Calculated properties

Formula; Space group; Functional; Remark; E_mix (ref. YVO4 and YNbO4, both I41/amd) [meV atom⁻¹]
Y2NbVO8; I-4m2; LAK; doubtful: it includes the strain energy of another functional's geometry; 1.847